crystal & space group & system & theory & remark & result \\
\hline
eulytine-type Bi$_{4}$Ge$_{3}$O$_{12}$(1 1 0) surface & - & - & G₀W₀@r2SCAN, with the vacuum from r2SCAN & - & EA (G0W0, most stable surface) 2.32 eV; E$_{vac}$ − E$_{VBM}$ (G0W0, lowest-energy surface) 7.95 eV \\
CaTeO$_{3}$(1 0 0) surface & P2$_{1}$, monoclinic & - & G₀W₀@r2SCAN, with the vacuum from r2SCAN & - & EA (G0W0, most stable surface) 1.93 eV; E$_{vac}$ − E$_{VBM}$ (G0W0, lowest-energy surface) 7.48 eV \\
δ′-SrSiO$_{3}$(1 0 0) surface & - & - & G₀W₀@r2SCAN, with the vacuum from r2SCAN & about 1.6 eV less on a face of like energy & EA (G0W0, most stable surface) 1.28 eV; E$_{vac}$ − E$_{VBM}$ (G0W0, lowest-energy surface) 9.13 eV \\
ZnPdF$_{6}$(01$\bar{1}$2) surface & R$\bar{3}$, rhombohedral & - & band alignment in G0W0 (on r2SCAN's bands) & - & EA (G0W0, most stable surface) 6.56 eV \\
Dy2Sn2O7 & Fd-3m & (110) surface & G₀W₀@r2SCAN, with the vacuum from r2SCAN & 4f levels left out & EA (G0W0, most stable surface) 2.56 eV; E$_{vac}$ − E$_{VBM}$ (G0W0, lowest-energy surface) 7.71 eV \\
YAlN$_{2}$(1 1 0) surface & Pmc2$_{1}$, orthorhombic & - & G₀W₀@r2SCAN, with the vacuum from r2SCAN & - & EA (G0W0, most stable surface) 1.28 eV; E$_{vac}$ − E$_{VBM}$ (G0W0, lowest-energy surface) 4.15 eV \\
tetragonal BaMoO$_{4}$(0 0 1) surface & - & - & G₀W₀@r2SCAN, with the vacuum from r2SCAN & - & EA (G0W0, most stable surface) 1.88 eV; E$_{vac}$ − E$_{VBM}$ (G0W0, lowest-energy surface) 8.48 eV \\
bixbyite Sc$_{2}$O$_{3}$(1 1 1) surface & - & - & G₀W₀@r2SCAN, with the vacuum from r2SCAN & - & EA (G0W0, most stable surface) 1.42 eV; E$_{vac}$ − E$_{VBM}$ (G0W0, lowest-energy surface) 7.91 eV \\